When S_N–Zr_Al in AlN (charge 0, spin 1, about C3v symmetry, nucleus: S with 3 Al at 2.19 Å and 1 Zr at 2.43 Å, part of the defect, 2.43 Å from the atom with the most spin) is calculated with r²SCAN on HSE06 geometries, the CQ(³³S) is 3.54 MHz and the atomic spin population (Voronoi partitioning) is 0.144 electrons.